Computed values

When InNi$_{6}$Sn$_{5}$ in R32 is calculated with BLYP (remark: doubtful: it includes the strain energy of another functional's geometry), the alloy formation enthalpy from the P63/mmc parent compounds NiSn and NiIn is -5.676 meV/atom.

We ran BEEF-vdW on In$_{2}$Ni$_{3}$Sn in R32 (remark: doubtful) and found that its alloy formation enthalpy from the P63/mmc parent compounds NiSn and NiIn is -1.520 meV/atom.